DFT results

When Hg3GeO4 (P1) is calculated with rev-vdW-DF2, the volume is 17.9 Å3/atom.
When ScPb2TaO6 (scandium lead tantalum oxide) (P4/mbm) (ε_[100] = -2%, uniaxial) is calculated with SevenNet-0 (machine-learned potential), the strain-induced change in total energy is 3.127 meV per atom and the uniaxial stress σ (positive in tension) is -3.644 GPa.